r2SCAN run on HfNb₂Mo (space group #71) finished: ρ(300 K) = 22.2 μΩ cm
r2SCAN+D3(BJ) run on BaRaCaWO6 (space group F-43m) finished: lowest zone-center optical phonon frequency (negative if imaginary) = 17.73 cm⁻¹, relative permittivity ε_r (electronic contribution, averaged over directions) = 4.193, mean long-wavelength refractive index = 2.048, optical anisotropy Δn (n_e − n_o) = 0.000
AM05 run on In₂Al₂N₃As (space group #6), biaxial ε_∥ = -3%, (001) plane finished: DOS within ~0.2 eV of E_F = 0.137 states/eV per atom
r2SCAN run on HfZrCoNi (space group #38), biaxial ε_∥ = +1%, (001) plane finished: DOS within ~0.2 eV of E_F = 0.792 states/eV per atom, average Fermi velocity = 3.039 10⁵ m/s, strain-induced change in total energy = 1.201 meV atom⁻¹, average in-plane stress (tensile positive) = 1.139 GPa
PBEsol run on ordered Ga₀.₅Al₀.₅N (space group #160), biaxial ε_∥ = +3.6%, (0001) plane finished: ε_⊥ (normal to the (0001) plane) = -1.418 %
PBEsol run on Ge₂AlGa₃O₈ (space group #1) finished: bulk modulus K = 47 GPa
vdW-DF-C09 run on LaSn₂Sb (space group #123) (remark: doubtful) finished: average Fermi velocity = 6.869 10⁵ m/s
r2SCAN run on D019 Ti₃In finished: V/N = 18.0 Å^3/atom
LDA run on Bi₄Al₃N₇ (space group #160) finished: calculated band gap E_g = 0.00 eV
r2SCAN run on CdB₂GeO₆ (space group #148) (remark: without LO-TO splitting) finished: maximum zone-center phonon frequency (no LO-TO splitting) = 1246 cm⁻¹
HSE06+BSE run on beryllium sulfide (BeS) (space group #164), biaxial ε_∥ = -3%, (0001) plane finished: binding energy E_b of the lowest-energy direct exciton = 0.559 eV, refractive index at 589 nm including excitonic effects = 2.349
HSE06 run on rhombohedral potassium niobate finished: calculated band gap E_g = 3.68 eV
LAK run on Ta₄WMoRu₂ (space group #38) (remark: doubtful: it includes the strain energy of another functional's geometry) finished: heat of formation = -0.39 eV per atom
PBEsol run on Mo₂RuIr₅Al₄ (space group #139) finished: aggregate shear-wave velocity V_S = 3.368 km s⁻¹, Debye temperature Θ_D from the average sound velocity = 465.8 K
r2SCAN-L run on RbBeBr3 (space group Cmc21) finished: calculated band gap E_g = 4.83 eV
HSE06+D3(BJ) run on ordered WS₁.₂₅Se₀.₇₅ (space group #156) finished: heat of formation = -0.87 eV per atom
MACE-MPA-0 (machine-learned potential) run on Mn₂CoSn (space group #216), biaxial ε_∥ = +1%, (111) plane finished: lowest zone-center optical phonon frequency (negative if imaginary) = 142.6 cm⁻¹
r2SCAN run on wurtzite InSb (space group P63mc), +1.8% shear strain between [1-100] and [0001] finished: lowest zone-center optical phonon frequency (negative if imaginary) = 31.53 cm⁻¹
AM05 run on NiB (space group Cmcm), -3% uniaxial strain along [010] finished: DOS within ~0.2 eV of E_F = 0.291 states/eV per atom, average Fermi velocity = 4.430 10⁵ m/s, strain-induced change in total energy = 9.132 meV atom⁻¹, uniaxial stress σ (positive in tension) = -12.97 GPa
r2SCAN run on Sr₂AsBr (space group #166), biaxial ε_∥ = +2.4%, (0001) plane finished: calculated lowest direct band-gap energy E_dir = 1.831 eV
PBEsol run on ordered MgS₀.₅Te₀.₅ (space group #156), +2.25% (0001) biaxial strain, out-of-plane dimension fixed finished: strain-induced change in total energy = 8.306 meV atom⁻¹, average in-plane stress (tensile positive) = 2.057 GPa
r2SCAN run on ZnTiF6 (space group Fm-3m), +3% biaxial strain in the (001) plane finished: D_calc = 3.086 g/cm^3, average nearest-neighbor distance = 1.891 Å, minimum distance from F to its nearest neighbors = 1.876 Å, maximum distance from F to its first-shell neighbors = 2.108 Å, ε_⊥ (normal to the (001) plane) = -1.189 %
PET-MAD-S 1.6 (machine-learned potential) run on RhIn2 (space group Fm-3m) (remark: doubtful) finished: ΔE (vs. I4/mcm phase) = 27.51 meV atom⁻¹
PBEsol run on Zn₂ScSn (space group #123) finished: C13 = 46.50 GPa, C33 = 138.9 GPa, C44 = 56.76 GPa, ħω_p (directional average) = 5.467 eV, bare in-plane plasma frequency ω_p,ab = 5.546 eV, c-axis Drude plasma frequency = 5.305 eV